DFT (LDA) run on cubic AlCoIrMn in #216 finished: net magnetic moment = 1.00 μB per atom
DFT-HSE06 run on rhombohedral SnMnAg2Br6 in #148 finished: net magnetic moment = 0.50 μB per atom